tetragonal VMo2O6 (P42/mnm), neutral point defect Vac_{O}
functional: r²SCAN with the RPA's correction
RPA-corrected E_f(V_O): 5.43 eV

tetragonal KMgSb (P4/nmm)
functional: r²SCAN+rVV10
volumetric mass density: 3.27 g cm⁻³
E_hull (compound itself excluded from the hull): -128 meV/atom
E_coh per atom: 2.59 eV/atom